Compound; Symmetry; Case; Theory; Result
indium gallium aluminum arsenide (InGaAlAs3); P3m1; +1.8% shear strain between [0001] and [11-20]; GGA-PBEsol; "average nearest-neighbor distance 2.479 Å; d_min(As–first shell) 2.446 Å; longest center-to-vertex distance in the As coordination polyhedron 2.627 Å"
Re-Cu-Pt-Ga compound ReCuPt4Ga2; R-3m; -; GGA-PBEsol; "average nearest-neighbor distance 2.564 Å; unit-cell parameter a 4.299 Å; average of the 8 shortest interatomic distances from the Cu site 2.591 Å"